Calculated properties

compound  space group  case  functional  ionization potential [eV]  experimental value
O6 Pd2 Zr1(11-20) surface  P-31m  10.2 Å thick layer  r2SCAN  6.86  -
B2 potassium fluoride(110) surface  -  13.5 Å thick layer  WC  5.21  KF (Fm-3m): ionisation energy = 10.44 eV (photoelectric threshold)
tetragonal CsAuBr3 perovskite(100) surface  -  3.8 Å thick layer  WC  5.49  -
I6 Mg2 V1  P-31m  sheet, thickness 1 layer  HSE06+D3  6.50  -